transition-state theory on HSE06-D3(BJ)//r2SCAN+rVV10 gives the reaction [C4H9S]* + HfCl4 → Cl* + [C4H9S]HfCl3 at a full inhibitor layer of butanethiol (bound by BuSH + NH2* → C4H9S* + NH3; 3.8 per nm²), less one molecule per cell, on monoclinic HfO2(001) (aminated, bridging NH2: 3.8 nm⁻², bridging OH: 3.8 nm⁻²) (1.06 nm² supercell, gas pressure 10 Pa) (remark: not checked against measurements; in the adsorbed product the ligand only bridges to the surface; no saddle was found; the product can fall back, so it assumes a further step that takes 1 s; the products lie above the transition state; the slab has a lower form; with estimated vibrations) a log10 of the site-normalised net rate (s⁻¹) at 150 °C, parallel reactions not considered of -10.1, a log10 of the site-normalised net rate (s⁻¹) at 250 °C, parallel reactions not considered of -8.1 and a log10 of the site-normalised net rate (s⁻¹) at 350 °C, parallel reactions not considered of -5.4.